{"compound": "ordered Y3Sc0.5Ga0.5N4", "space_group": "P2/m", "method": "DFT (r2SCAN)", "harmonic mean of the directional hole effective masses [m_0]": 0.421}
{"compound": "Cs3SbO4", "space_group": "Imm2", "method": "DFT (r2SCAN)", "remark": "doubtful", "harmonic mean of the directional hole effective masses [m_0]": 4.239}
{"compound": "Sn2ZnO5", "space_group": "C2/c", "method": "DFT (r2SCAN)", "remark": "doubtful", "harmonic mean of the directional hole effective masses [m_0]": 1.916}
{"compound": "C5H16N2O10P2", "space_group": "P-1", "method": "rVV10", "remark": "doubtful", "harmonic mean of the directional hole effective masses [m_0]": 8.121}
{"compound": "ZrO2", "space_group": "Pca21", "system": "+3% biaxial strain in the (010) plane", "method": "MS1", "harmonic mean of the directional hole effective masses [m_0]": 2.607}
{"compound": "ZrSnPt2Se8", "space_group": "P1", "method": "OFR2", "harmonic mean of the directional hole effective masses [m_0]": 0.865}
{"compound": "HgBa2P2", "space_group": "Cmc2_1", "method": "DFT (r2SCAN)", "harmonic mean of the directional hole effective masses [m_0]": 0.312}
{"compound": "GdLaO3", "space_group": "P2/c", "method": "DFT (r2SCAN)", "remark": "doubtful", "harmonic mean of the directional hole effective masses [m_0]": 2.148}
{"compound": "C14H9I", "space_group": "Pnma", "system": "1.5 GPa", "method": "r²SCAN+D3(BJ)", "remark": "doubtful: two programs disagree under rVV10", "harmonic mean of the directional hole effective masses [m_0]": 2.386}
{"compound": "ordered MoSSe0.5Te0.5", "system": "isolated sheet, in-plane εxx = εyy = +2.4%", "method": "MGGAC", "harmonic mean of the directional hole effective masses [m_0]": 2.349}
{"compound": "delafossite CuInO2", "space_group": "R-3m", "system": "+1.5% shear strain between [1-100] and [11-20]", "method": "HLE16", "remark": "doubtful", "harmonic mean of the directional hole effective masses [m_0]": 3.443}
{"compound": "Zr4Rh4SbAs3", "space_group": "P-43m", "method": "OFR2", "harmonic mean of the directional hole effective masses [m_0]": 0.370}
{"compound": "KPF6", "space_group": "R-3", "system": "sheared by +5.4% between the [0001] and [11-20] axes", "method": "DFT (r2SCAN)", "harmonic mean of the directional hole effective masses [m_0]": 6.642, "E_strained − E_unstrained [meV atom⁻¹]": 1.005, "shearing stress (τ) [GPa]": 0.469}
{"compound": "C5Cl3BrOS", "space_group": "P2_1/c", "method": "r²SCAN+D3(BJ)", "remark": "doubtful", "harmonic mean of the directional hole effective masses [m_0]": 7.743}
{"compound": "Cs2MnF6", "space_group": "P-3m1", "method": "DFT (r2SCAN)", "remark": "doubtful", "harmonic mean of the directional hole effective masses [m_0]": 7.347}
{"compound": "ordered Ba1.5Sr0.5PbO4", "space_group": "Amm2", "method": "DFT (PBEsol)", "remark": "doubtful", "harmonic mean of the directional hole effective masses [m_0]": 1.822}
{"compound": "In2Ge2O7", "space_group": "C2/m", "system": "at 9 GPa", "method": "DFT (PBEsol)", "harmonic mean of the directional hole effective masses [m_0]": 1.709, "arithmetic mean of the Voigt and Reuss shear moduli [GPa]": 48.88, "Hill-averaged Young's modulus [GPa]": 132.9, "isotropic Poisson ratio (VRH)": 0.360, "longitudinal sound speed in the polycrystalline material [km/s]": 6.094}
{"compound": "HfAl2ZnN4", "space_group": "I-42m", "method": "optPBE-vdW", "remark": "doubtful", "harmonic mean of the directional hole effective masses [m_0]": 2.209}
{"compound": "LaCuCdAs2", "space_group": "P3m1", "method": "DFT (r2SCAN)", "harmonic mean of the directional hole effective masses [m_0]": 0.233, "arithmetic mean of the Voigt and Reuss shear moduli [GPa]": 23.24, "Hill-averaged Young's modulus [GPa]": 61.89, "elastic stiffness constant C11 [GPa]": 138.7, "elastic stiffness constant C12 [GPa]": 38.15}
{"compound": "MnCs2Br4", "space_group": "I4/mmm", "method": "DFT (r2SCAN)", "remark": "not the ground state", "harmonic mean of the directional hole effective masses [m_0]": 0.553, "arithmetic mean of the Voigt and Reuss shear moduli [GPa]": 7.09, "Hill-averaged Young's modulus [GPa]": 18.73, "elastic stiffness constant C11 [GPa]": 32.36, "elastic stiffness constant C12 [GPa]": 9.36, "elastic stiffness constant C13 [GPa]": 10.37}
{"compound": "ordered Sr0.5Ca0.5Cu2O2", "space_group": "I-4m2", "system": "sheared by +6.75% between the [100] and [001] axes", "method": "mBJ", "remark": "doubtful: the cells may differ in a second way, such as a distortion that only some of them made, so their differences needn't come from the stated change", "harmonic mean of the directional hole effective masses [m_0]": 4.629}
{"compound": "C5H9NO3S", "space_group": "P1", "method": "r²SCAN+D3(BJ)", "harmonic mean of the directional hole effective masses [m_0]": 3.493}
{"compound": "K2NiF4-type ZrBa2O4", "system": "sheared by +3% between the [001] and [100] axes", "method": "DFT-LDA", "remark": "doubtful", "harmonic mean of the directional hole effective masses [m_0]": 1.460}
{"compound": "V2Sr3O8", "space_group": "C2", "system": "biaxially strained by -0.8% in the (001) plane", "method": "DFT (r2SCAN)", "remark": "doubtful", "harmonic mean of the directional hole effective masses [m_0]": 1.995}
{"compound": "KCN5O2", "space_group": "Cc", "system": "-1.5% biaxial strain in the (001) plane", "method": "hybrid DFT (HSE06)", "remark": "doubtful", "harmonic mean of the directional hole effective masses [m_0]": 3.128}
{"compound": "vacancy-ordered double perovskite Rb2SeBr6", "system": "8 GPa", "method": "PBEsol+D3", "remark": "doubtful", "harmonic mean of the directional hole effective masses [m_0]": 0.721}
{"compound": "Rb3NaAu2As2", "space_group": "Pm", "method": "DFT (PBEsol)", "remark": "doubtful", "harmonic mean of the directional hole effective masses [m_0]": 1.442}
{"compound": "MgBa5Te5S", "space_group": "Cm", "method": "AM05", "harmonic mean of the directional hole effective masses [m_0]": 0.455}
{"compound": "BAl3P3As", "space_group": "P3m1", "method": "PBEsol+D3", "harmonic mean of the directional hole effective masses [m_0]": 0.339}
{"compound": "KMg4Sb3", "space_group": "R-3m", "method": "DFT (r2SCAN)", "harmonic mean of the directional hole effective masses [m_0]": 0.313}
{"compound": "H3Se2", "space_group": "P1", "system": "3 GPa", "method": "TASK", "harmonic mean of the directional hole effective masses [m_0]": 0.984}
{"compound": "ordered Hf0.5Zr0.5Si2C3", "space_group": "Cm", "system": "biaxially strained by +2% in the (001) plane", "method": "DFT (r2SCAN)", "harmonic mean of the directional hole effective masses [m_0]": 0.928, "E_strained − E_unstrained [meV atom⁻¹]": 9.447, "⟨σ∥⟩ (tension positive) [GPa]": 6.439}